compound; symmetry; functional; lowest optical phonon at the zone centre (negative if imaginary) [cm⁻¹]; mean lattice thermal conductivity at 300 K [W/(m K)]; lattice thermal conductivity across the c axis at 300 K [W/(m K)]; lattice thermal conductivity along the c axis at 300 K [W/(m K)]; mean lattice thermal conductivity at 300 K with a single isotope of each element [W/(m K)]
BeAl2SiN4; I-42m; PET-OMAD-S (machine-learned potential); 364.9; 113.4; 111.2; 117.7; 114.7